Compound & Symmetry & System & Theory & Remark & Result \\
\hline
Al$_{2}$As$_{4}$Ga$_{5}$Sb$_{3}$ & Cm & sulfur replacing arsenic (site 4 of 4), 1 of 12 replaced & DFT-PBEsol & doubtful & substitution energy -0.06 eV \\
Ti-Mo-Ir compound Ti$_{3}$MoIr$_{2}$ & Cmmm & (100) slab, 10.9 Å thick film & N12 & - & work function 4.29 eV \\
Rh-Sn compound RhSn$_{2}$ & Fm$\bar{3}$m & - & DFT-r2SCAN & - & energy of formation -0.41 eV/atom \\
Sr-Mg-Zn compound SrMg$_{4}$Zn & Pmma & neutral magnesium antisite on the strontium site, 48-atom host supercell, chemical potentials taken from the elemental phases & DFT-HSE06 & doubtful: it includes the strain energy of another functional's geometry & defect formation energy 1.01 eV \\
Be$_{2}$ZnTe$_{3}$ (beryllium zinc telluride) & Cc & silver replacing zinc, 1 of 6 replaced & DFT-r2SCAN & - & substitution energy 1.61 eV \\
FePtNi2 & I-4m2 & - & DFT-HSE06 & doubtful: it includes the strain energy of another functional's geometry & energy of formation -0.37 eV/atom \\
Cd$_{4}$MgS$_{3}$Se$_{2}$ & Cm & mercury replacing cadmium (site 4 of 4), 1 of 16 replaced & TM & - & calculated widest gap near the Fermi level 1.199 eV; calculated gap between filled and empty levels 1.199 eV \\
YIrAl4Si2 & P4/mmm & Ag substituting for Ir, 1 in 4 & AM05 & doubtful: it includes the strain energy of another functional's geometry & substitution energy 3.03 eV \\